DFT results

non-crystalline Al2O3 with 7.2 surface OH groups per square nanometer, reaction Si2H6 → SiH2(SiH3)* + H*, supercell area of 1.11 nm² | ωB97M-V//r²SCAN+rVV10 (remark: r2SCAN+rVV10 missed its lab check on barriers; a lower path may exist; one patch of a glass that a learned potential made; the saddle may be that of another motion; the slab has a lower form) | transition-state energy (relative to the separated reactants): 0.85 eV
methylated amorphous SiO2 with 2.8 × 10¹⁴ Si-CH3/cm² and 1.4 × 10¹⁴ OH/cm² (SiOCH model), reaction O-H* + Ru(cymene)(chd) → O-Ru(cymene)(chd·H)* (Ru(cymene)(chd) = (1,3-cyclohexadiene)(p-cymene)ruthenium) at a full inhibitor layer of acetic acid (bound by AcOH + OH* → C2H3O2* + H2O; 0.7 per nm²), supercell area of 1.45 nm² | rev-vdW-DF2//r²SCAN+rVV10 (remark: not checked against measurements; from a constrained structure, not a true saddle; one patch of a glass that a learned potential made; the slab may have a lower form) | transition-state energy (relative to the separated reactants): 1.27 eV | activation barrier (from the adsorbed state): 1.96 eV | shift of the transition-state energy by the inhibitor (inhibited less uninhibited surface, each at its best site): 1.14 eV